C2 Mo1 Ta2 V1 [P3m1], W(V) center, substituted fraction x = 1/4 by r2SCAN+rVV10 => N(E) within ~0.4 eV of EF 0.400 states/eV per atom
Pd3Se [I-4], (100) surface, 12.6 Å film by PBEsol (remark: doubtful: the cells may differ in a second way, such as a distortion that only some of them made, so their differences needn't come from the stated change) => surface energy σ 0.9 J m-2
As2 O8 Sc1 V1 [C2/m] by HSE06 => maximum spin magnetic moment on a single atom 1.867 μ_B
C2 Ga1 Nb4 P1 [P6̄m2], Vac(C)[0] center, 32-atom supercell by HSE06 => N(E) within ~0.4 eV of EF 0.310 states/eV per atom
Co5Se8 [F-43m], (001) surface, 14.5 Å film by PBEsol => surface energy σ 0.5 J m-2
Ba1 P2 Sb1 [C2/m] by PBEsol => volume per atom 26 Å^3/atom
KNaTl2O2 [Cm], Zn substituting for Tl (site 1 of 2), 1 in 12 by RS-DDH => calculated maximum bandgap in the neighbourhood of the Fermi energy 1.514 eV, total magnetization of the cell 1 μ_B, maximum spin magnetic moment on a single atom 0.021 μ_B
N5 Sc6 [C2/m] by HSE06 => volume per atom 12 Å^3/atom
Ga4 Tb1 Ti2 [I4/mmm], Nb(Ti) center, substituted fraction x = 1/8 by MACE-MPA-0 (machine-learned potential) => substitution energy 0.2 eV
Au2 Ba1 Se4 Si1 [I222], Sn(Si) center, substituted fraction x = 1/4 by HSE06 => calculated maximum bandgap in the neighbourhood of the Fermi energy 1.580 eV, calculated E_LUMO − E_HOMO 1.580 eV
Ba2 O6 Ru1 Ti1 [I4/mmm] by BLYP => N(E) within ~0.4 eV of EF 0.301 states/eV per atom, spin polarisation of the electronic states near the Fermi level -50.70 %, maximum spin magnetic moment on a single atom 1.295 μ_B
As2 Ga3 In1 N2 [Pm], Sn(As) center (next to 3 Ga and 1 In), substituted fraction x = 1/8 by BEEF-vdW => N(E) within ~0.4 eV of EF 0.138 states/eV per atom
Al1 O3 Y1(110) surface [Pmc2₁], thickness t = 11.8 Å by HSE06 => calculated band gap 5.2 eV
Bi1 Co1 Cu1 In1 [Pmn2₁] by PBEsol => K0 104 GPa
Cr1 N5 Ti2 Zr2 [I4mm], Vac(Zr)[0] center (site 2 of 2), 50-atom supercell, referenced to the pure elements by r2SCAN+rVV10 (remark: not the ground state) => E_f 2.7 eV
Cl2 P1 Rh1, Te(P) center in a sheet, substituted fraction x = 1/9 by MS1 (remark: doubtful: it includes the strain energy of another functional's geometry) => substitution energy 1.5 eV